Calculated properties

| formula | space group | case | theory | remark | result |
|---|---|---|---|---|---|
| gaseous GeCl3(NCO) | - | name: trichloro(isocyanato)germane | binary-encounter-Bethe (BEB) theory on Hartree-Fock orbitals with an ωB97M-V threshold | not checked against measurements | total cross section for ionization by electron impact at 100 eV 14.5 Å²; total cross section for ionization by electron impact at 200 eV 11.6 Å²; total cross section for ionization by electron impact at 500 eV 6.88 Å²; total cross section for ionization by electron impact at 1000 eV 4.18 Å² |
| Y-doped m-Hf₀.₅Zr₀.₅O₂ (P21/c), 12.5 cat% Y, with 3.12% compensating O vacancies | - | in-plane cell vectors of the polar phase's (001) plane scaled by -2% biaxial strain, own orientation of lowest energy, one special quasi-random Hf₁₄Zr₁₄Y₄O₆₂ cell | DFT-r2SCAN | not checked against measurements | shortest pseudocubic lattice parameter 4.988 Å; pseudocubic lattice parameter b_pc, with a_pc ≤ b_pc ≤ c_pc 5.167 Å; length of the longest pseudocubic cell edge 5.417 Å |
| clean (0001) facet of Ru | - | reaction Hf(OtBu)4 → Hf(OtBu)3* + OtBu* (Hf(OtBu)4 = tetrakis(tert-butoxo)hafnium) at a full inhibitor layer of pyridine (bound by pyridine → pyridine*; 2.5 per nm²), less one molecule per cell,, 10 Pa gas pressure, 1.57 nm² cell | transition-state theory on rev-vdW-DF2//r²SCAN+rVV10 | not checked against measurements; from a constrained structure, not a true saddle; the product can fall back, so it assumes a further step that takes 1 s; with estimated vibrations | log10 of the net rate per site in s⁻¹ at 150 °C, ignoring competing reactions -9.6; log10 of the net rate per site in s⁻¹ at 250 °C, ignoring competing reactions -11.1; log10 of the net rate per site in s⁻¹ at 350 °C, ignoring competing reactions -12.2 |
| glassy InGaZnO₄ | - | O atom (bonded to 1 In, 1 Ga and 1 Zn; 1.59 Å from the defect) at an O vacancy holding two H (charge +2; as one H on metal and a hydroxyl; the missing O was bonded to 3 In and 1 Zn; nearest metals Zn at 1.7 Å, In at 2.2 Å, In at 2.3 Å, In at 2.5 Å and Zn at 3.0 Å) | DFT-r2SCAN | such values missed their lab check; a learned potential made the glass | NQCC C_Q for ¹⁷O 4.26 MHz; electric-field-gradient (EFG) asymmetry η 0.85 |
| the gas-phase reaction Hf(CH3)2Cp2 + C6H5OH → Hf(OC6H5)(CH3)Cp2 + CH4 | - | second reactant: a molecular model of a phenolic hydroxyl; surface modeled: an oxidised carbon mask, or a resist | ωB97M-V//ωB97X-D3(BJ) | not checked against measurements | enthalpy barrier at 298 K with respect to the free reactants on the singlet potential energy surface 21.2 kJ/mol |
| SiOCH model surface of methylated a-SiO₂ (2.8 Si-CH₃/nm², 1.4 OH/nm²) | - | reaction O-H* + SiHCl3 → O-SiHCl2* + HCl, 10 Pa gas pressure, 1.45 nm² cell | transition-state theory on ωB97M-V//r²SCAN+rVV10 | r2SCAN+rVV10 missed its lab check on sticking probabilities; a higher saddle may lie on the way; one patch of a glass that a learned potential made; the slab may have a lower form | log10 of the net rate per site in s⁻¹ at 150 °C, ignoring competing reactions -6.2; log10 of the net rate per site in s⁻¹ at 250 °C, ignoring competing reactions -5.2; log10 of the net rate per site in s⁻¹ at 350 °C, ignoring competing reactions -4.4; log10 of the net rate per site in s⁻¹ at 450 °C, ignoring competing reactions -3.9 |
| gas-phase dissociative ionization e⁻ + GaMe2(NCO) → GaMe(NCO)⁺ + CH3 + 2 e⁻ | - | - | r²SCAN-D4//ωB97X-D3(BJ) | not checked against measurements | 0 K thermochemical limit for the reaction 9.99 eV |
| AlN with dual cation substitution by Mg (33.3%) and V (16.7%) in the layered-hexagonal (h-BN-type) phase, layers held planar | - | unstressed, disorder represented by a single Al₂₄Mg₁₆V₈N₄₈ quasirandom cell | DFT-PBEsol | not checked against measurements | relative energy (wurtzite phase = 0) 11.4 meV per formula unit |
| reactant complex of the gas-phase protolysis MnCp2 + N2H4 → Mn(NH2NH)Cp + CpH | - | sextet | ωB97X-D3(BJ) | - | scissile Mn–C bond distance 2.39 Å; Mn-C Mayer bond order (bond broken by the reaction) 1.13; scissile H–N bond distance 1.01 Å; H-N Mayer bond order (bond broken by the reaction) 0.98; Mn-N bond distance (bond that forms during the reaction) 2.25 Å; bond order (Mayer) of the Mn–N bond formed on going from reactants to products 0.32 |
| diamond cubic Si | Fd3̄m, #227 | complex formed by interstitial Co and a substitutional B impurity, charge 0, spin 1, about C3v symmetry, nucleus: Si with 4 Si at 2.36 to 2.41 Å and 1 Co at 2.44 Å, 2.44 Å from the atom with the most spin, mean of 3 alike | DFT-HSE06 | - | Voronoi atomic spin population ρ 0.032 electrons; integrated s spin density inside the atomic PAW sphere 0.002 electrons; p-orbital spin population in the atom's PAW sphere 0.019 electrons; integrated d spin density inside the atomic PAW sphere -0.003 electrons |
| gaseous fluorotrimethylsilane (SiMe3F) | - | C atom (bonded to 3 H and Si; one of 3 alike), free molecule | HSE06 ΔSCF on r²SCAN+rVV10 geometries | - | C 1s photoelectron peak position on a vacuum-referenced binding-energy scale calibrated with one experimental line 290.16 eV; C 1s binding energy shift relative to C bonded to 4 H in gas-phase CH₄ -0.68 eV |
| V_O defect in the interface region of SiO₂ on Si(111) | - | at a depth of 3.8 Å in amorphous SiO₂ from interface 2, 2-fold coordinated by Si | DFT-HSE06 | one site in one model; one charge is only metastable; this method missed its lab check; includes rebonding | ΔQ between the relaxed geometries of charge states +2 and 0 16.4 amu^½ Å |
| substitutional O on the Se sublattice next to an adjacent V_Se in the same Se sublayer of unsupported monolayer 2H-WSe₂ | - | - | DFT-HSE06 | a lower bound, as the guest's own compounds aren't counted; not checked against measurements | neutral dopant formation energy in W-rich conditions with O₂(g) as the O reference -0.40 eV; neutral dopant formation energy in Se-rich conditions with O₂(g) as the O reference 1.54 eV |
| cubic InP | F4̄3m, #216 | complex formed by interstitial H and interstitial H, most stable configuration of each charge state | DD-r²SCAN | - | defect relaxation volume for q = 0 5.7 Å3; (dE_f/dε_∥)_min over orientations, (001) biaxial strain, tension positive, q = 0 -34 meV/%; maximum dE_f/dε over defect orientations for biaxial tensile strain in the (001) plane, charge state 0 -17 meV/%; minimum ∂E_form/∂ε over orientations, uniaxial tension along [110] with lateral relaxation, charge state 0 -17 meV/%; rate of change of the formation energy with uniaxial-stress tensile strain along [110], q = 0, highest value over orientations -9 meV/% |
| amorphous In-Ga oxide (In:Ga = 1:2) | - | Ga atom (neighbours O at 1.80, 1.82, 1.91 and 2.06 Å; H at 1.94 Å; nearest metal Ga at 2.85 Å; 1.85 Å from the defect) at an O vacancy holding two H (charge +1; as H2; the missing O was bonded to 4 Ga; nearest metals Ga at 1.9 Å, Ga at 2.2 Å, Ga at 2.3 Å, Ga at 2.3 Å and Ga at 3.3 Å) | DFT-r2SCAN | not checked against measurements; a learned potential made the glass; this method's Ga and In couplings were 30 to 70% too small in two measured radicals; the isotropic part lacks core polarization; this form is never the stable one in HSE06 | isotropic average Tr(A)/3 of the ⁶⁹Ga hyperfine tensor 170 MHz; smallest-magnitude principal value of the ⁶⁹Ga hyperfine tensor 152 MHz; intermediate-magnitude principal value of the ⁶⁹Ga hyperfine tensor 152 MHz; ⁶⁹Ga hyperfine principal value (largest in magnitude) 205 MHz |
| isolated neutral F–Ge atom pair | - | lowest-energy electronic solution found | scalar-relativistic r²SCAN | - | E(HOMO) at a distance of 0.45 Å -3.69 eV; E(HOMO) at a distance of 0.5 Å -4.10 eV; E(HOMO) at a distance of 0.6 Å -3.46 eV; E(HOMO) at a distance of 0.7 Å -3.47 eV; E(HOMO) at a distance of 0.8 Å -3.33 eV; E(HOMO) at a distance of 0.9 Å -2.97 eV |
| AlClI* → AlI* + Cl* on Al/Co-terminated CoAl(110) | - | - | harmonic transition-state theory on rev-vdW-DF2 | this method missed its lab check on barriers; the barrier may be far too high, as the path may not begin at the reactant's lowest pose | common logarithm of the rate constant of the back reaction in s⁻¹ per site, at 300 °C and unit coverages 8.5 |
| near-interfacial V_O defect with one N atom added, a-Al₂O₃ on a-InGaZnO₄ | - | 0.6 Å from interface 1 on the amorphous Al₂O₃ side | DFT-HSE06 | one site in one model; a lower structure may be missing; a lower electronic state wasn't relaxed; includes a wider rearrangement of the stack; not checked against measurements | N binding energy with E_F at the valence band edge of a-InGaZnO₄ (free-atom reference, positive = bound) 2.60 eV; dissociation energy for release of a free N atom, E_F at midgap of a-InGaZnO₄ 1.29 eV |
| transition-state structure for vapor-phase formation of Ti(CH₃)Cl₃ and SiCl(OSiH₃)₃ from TiCl₄ and Si(CH₃)(OSiH₃)₃ | - | singlet path; second reactant: a molecular model of a methyl; surface modeled: a low-k organosilicate | ωB97X-D3(BJ) | another of the model's groups binds in the highest saddle, which may lie too low | d(Ti–Cl) of the breaking bond 2.69 Å; Mayer bond order for the Ti-Cl bond being cleaved 0.39; d(Si–C) of the breaking bond 2.13 Å; Mayer bond order for the Si-C bond being cleaved 0.66; forming Ti–C bond length 2.28 Å; Mayer bond order of the incipient Ti···C bond 0.62 |
| W(110) (bare) against a-Si₃N₄ terminated by NH₂ at 4.3 per nm² and NH at 4.3 per nm² | - | initial uptake of Mo(CO)6 after the inhibitor acetylacetone (enol) (100 Pa; a layer with a one-molecule gap in each cell wherever it stays), 10 Pa precursor partial pressure | transition-state theory on optB88-vdW//r²SCAN+rVV10 (no better than guessing on published processes) | r2SCAN+rVV10 missed its lab check on sticking probabilities; first steps on ideal surfaces, not a film's selectivity; one patch of a glass that a learned potential made; the slab has a lower form; this approach missed its lab check on selectivity; uptake on W(110) may be too high | log10[uptake rate on W(110) / uptake rate on Si₃N₄] at 150 °C 9.2; log10[uptake rate on W(110) / uptake rate on Si₃N₄] at 250 °C 8.2; log10[uptake rate on W(110) / uptake rate on Si₃N₄] at 350 °C 7.5 |
| LaIrGe3 | I4mm | r2SCAN structure | LAK | - | areal ballistic conductance for transport normal to the (001) plane 0.380 ×10¹⁵ S/m²; areal ballistic conductance for transport normal to the (100) plane 0.310 ×10¹⁵ S/m²; areal ballistic conductance for transport normal to the (110) plane 0.305 ×10¹⁵ S/m²; areal ballistic conductance for transport normal to the (101) plane 0.337 ×10¹⁵ S/m²; areal ballistic conductance for transport normal to the (111) plane 0.318 ×10¹⁵ S/m² |
| gaseous AsFBr2 | - | name: dibromofluoroarsine | ωB97X-D3(BJ) | - | interatomic distance d(As-F) 1.733 Å; center–ligand internuclear distance R(As–Br) 2.308 Å; Br–As–Br angle 100 deg; Br-As-F bond angle 97 deg |
| reaction RhCp(CO)2* + O* → Rh(cyclo[CCHCHCHCH])(CO)2* + OH* on Rh(211) | - | - | harmonic transition-state theory on rev-vdW-DF2 | this method missed its lab check on barriers; the barrier may be far too high, as the path may not begin at the reactant's lowest pose | common logarithm of the rate constant of the back reaction in s⁻¹ per site, at 300 °C and unit coverages 0.7 |
| corundum (Al₂O₃) | - | complex formed by a vacant Al site and Si on the Al site, charge 0, spin 1, about C1 symmetry, nucleus: Al with 6 O at 1.82 to 2.00 Å, 1.94 Å from the atom with the most spin | DFT-HSE06 | the isotropic part lacks core polarization | isotropic ²⁷Al HFCC -11.9 MHz; axial part b of the aluminum-27 hyperfine interaction (A∥ = A_iso + 2b) 0.62 MHz |
| single Li atom adsorbed on a suspended h-BN monolayer | - | - | r²SCAN+rVV10 with spin–orbit coupling | such values missed their lab check | (0/+) donor level above the valence band 2.64 eV; position of the +1/0 defect transition level relative to E_vac -3.40 eV |
| the reaction Al(CH3CH(CH2)CH3)3Cl* + Ta(CH3)3Cl* → Al(CH3CH(CH2)CH3)2Cl* + Ta(CH3CH(CH2)CH3)(CH3)3Cl* on Al-terminated Al3Ta(110) | - | - | RPBE//rev-vdW-DF2 | this method puts whole depositions too far uphill; a pose with a barely broken bond is lower | ΔE_rxn (species adsorbed separately) 1.11 eV |
| isolated neutral N–Ag atom pair | - | lowest electronic state found, unrestricted calculation | scalar-relativistic r²SCAN | - | expectation value of S² at a separation of 1.6 Å 2.02; expectation value of S² at a separation of 1.8 Å 2.05; expectation value of S² at a separation of 2 Å 2.10 |
| clean (110) facet of Mo | - | reaction MoO2Cl2 → MoO2Cl* + Cl* at a full inhibitor layer of butylphosphonic acid (bound by BuPO3H2 → PC4H10O3* + ½ H2; 5.9 per nm²), 10 Pa gas pressure, 1.54 nm² cell | transition-state theory on rev-vdW-DF2//r²SCAN+rVV10 | not checked against measurements; from a constrained structure, not a true saddle; its electronic state is in doubt; the adsorbed precursor is ionized, so this holds only at about one per cell; the inhibitors move aside, over an unknown barrier; with estimated vibrations | log10 of the first-order rate constant for reaction of the adsorbed species, in s⁻¹, at 400 °C -32.7 |
| N at the Σ5 (310)[001] symmetric tilt grain boundary in fcc Cu | - | interstitial, 4.95 solute atoms per nm² | DFT-r2SCAN | - | nearest-neighbour N–Cu spacing (minimum) 1.86 Å; nitrogen solute charge by Bader partitioning -1.26 e; solute-induced expansion normal to the boundary (relative to the clean boundary) 0.37 Å |
| the gas-phase dissociative electron attachment e⁻ + Ti(NMe2)(OH)3 → Ti(OH)3 + NMe2⁻ | - | - | ωB97M-V//ωB97X-D3(BJ) | not checked against measurements | 0 K thermochemical limit for the reaction 2.39 eV |
| Zn-doped m-Hf₀.₅Zr₀.₅O₂ (P21/c), 3.12 cat% Zn, with 1.56% compensating O vacancies | - | in-plane cell vectors of the polar phase's (001) plane scaled by 0% biaxial strain, own orientation of lowest energy, one special quasi-random Zr₁₆Hf₁₅ZnO₆₃ cell | DFT-PBEsol | not checked against measurements | calculated band gap (counting any defect levels) 3.73 eV |
| monocation [Ga(C₄H₂O₄)(H₂O)₄]⁺ in water solution | - | octahedral, singlet, ligand bound by 2 carboxyl O; ligand, in any protonation state: maleate | B3LYP-D4/C-PCM with no outer waters | - | highest harmonic vibrational frequency 3797 cm^-1 |